Computed values

At the r2SCAN+rVV10 level, antipolar orthorhombic (Pbca) ZrO2 with Te on 3.12% of the cation sites (stress-free, one quasi-random Zr31TeO64 cell) shows a Te effective coordination number of 4.5, a mean bond distance of Te to its bonded neighbours of 2.074 angstrom, a Zr effective coordination number of 6.8, a mean bond distance of Zr to its bonded neighbours of 2.151 angstrom, an O effective coordination number of 3.4 and a mean bond distance of O to its bonded neighbours of 2.147 angstrom.